Within r²SCAN, Al2SiS in I-42d, no. 122 is found to have a r2SCAN-BTE κ_l ∥ a at room temperature of 24.14 W/(m·K), a b-axis lattice thermal conductivity at room temperature from the Boltzmann transport equation with r2SCAN of 24.14 W/(m·K), a c-axis lattice thermal conductivity at room temperature from the Boltzmann transport equation with r2SCAN of 23.68 W/(m·K), a κ-weighted median phonon MFP (r2SCAN, BTE, 300 K) of 109.3 nm, a directionally averaged lattice thermal conductivity κ_l at room temperature for a monoisotopic composition (Peierls–Boltzmann equation, r2SCAN) of 24.16 W/(m·K) and a Γ_4ph/Γ_total of heat-carrying phonons at room temperature (r2SCAN, BTE) of 7.8 %.

Within r2SCAN+rVV10, AuY5Se4 in I4/m, no. 87 (remark: without scattering by electrons; metallic, and in good metals electrons carry most of the heat; the lattice part leaves out scattering by electrons, so may be too high) is found to have a r2SCAN-BTE κ_l ∥ a at room temperature of 12.65 W/(m·K), a b-axis lattice thermal conductivity at room temperature from the Boltzmann transport equation with r2SCAN of 12.65 W/(m·K), a c-axis lattice thermal conductivity at room temperature from the Boltzmann transport equation with r2SCAN of 18.71 W/(m·K), a directionally averaged lattice thermal conductivity κ_l at room temperature for a monoisotopic composition (Peierls–Boltzmann equation, r2SCAN) of 15.00 W/(m·K) and a largest eigenvalue of κ_lat (r2SCAN, phonon BTE, T = 300 K) of 18.71 W/(m·K).

Within r²SCAN, ScAuS2 in R-3m, no. 166 is found to have a r2SCAN-BTE κ_l ∥ a at room temperature of 6.86 W/(m·K), a b-axis lattice thermal conductivity at room temperature from the Boltzmann transport equation with r2SCAN of 6.86 W/(m·K), a c-axis lattice thermal conductivity at room temperature from the Boltzmann transport equation with r2SCAN of 9.56 W/(m·K), a κ-weighted median phonon MFP (r2SCAN, BTE, 300 K) of 29.1 nm, a directionally averaged lattice thermal conductivity κ_l at room temperature for a monoisotopic composition (Peierls–Boltzmann equation, r2SCAN) of 7.78 W/(m·K) and a Γ_4ph/Γ_total of heat-carrying phonons at room temperature (r2SCAN, BTE) of 11.8 %.

MgSr2Na4Si2N6 in C2/m, no. 12 was studied in r²SCAN, where its r2SCAN-BTE κ_l ∥ a at room temperature equals 4.50 W/(m·K), its b-axis lattice thermal conductivity at room temperature from the Boltzmann transport equation with r2SCAN equals 3.67 W/(m·K), its c-axis lattice thermal conductivity at room temperature from the Boltzmann transport equation with r2SCAN equals 4.81 W/(m·K), its κ-weighted median phonon MFP (r2SCAN, BTE, 300 K) equals 33.1 nm, its directionally averaged lattice thermal conductivity κ_l at room temperature for a monoisotopic composition (Peierls–Boltzmann equation, r2SCAN) equals 4.60 W/(m·K) and its Γ_4ph/Γ_total of heat-carrying phonons at room temperature (r2SCAN, BTE) equals 11.0 %.